DFT results

CH2CCHC(CH2)OH adsorbed on Sc/Si-terminated ScSi(010) (axes c < a < b) by rev-vdW-DF2 => shortest C–Sc bond length between adsorbate and surface 2.33 Å, shortest O–Sc bond length between adsorbate and surface 2.37 Å, longest C-C bond length in the adsorbate 1.46 Å, internal C-O bond length of the adsorbate 1.42 Å